At the DFT-r2SCAN level, rhombohedral ordered ZnSe$_{0.2}$Te$_{0.8}$ (R3m, rhombohedral) shows a formation energy of -0.60 eV per atom.